When the reaction Ti(N(CH3)2)2(Cp)* → Ti(N(CH3)2)2* + (Cp)* on Si-terminated C54-TiSi2(111) is calculated with harmonic transition-state theory on r2SCAN+rVV10//rev-vdW-DF2 (remark: the same calculation in rev-vdW-DF2 missed its lab check on barriers; the surface itself rearranges; the barrier may be too low, as DFT didn't follow the whole path; DFT didn't follow the whole path), the log10 of the backward rate constant in s⁻¹ (300 °C, per site at unit coverages) is 5.1.
We ran r2SCAN on HSE06 geometries on Co replacing Ga in InGaZnO₄ [P2/m] (Ga and Zn ordered in rows, charge 0, spin 2, about Cs symmetry, nucleus: In with 6 O at 2.16 to 2.24 Å, 3.66 Å from the atom with the most spin) and found that its quadrupole coupling eQVzz/h of ¹¹⁵In is 181 MHz and its net spin on the atom (in its Voronoi cell) is 0.000 electrons.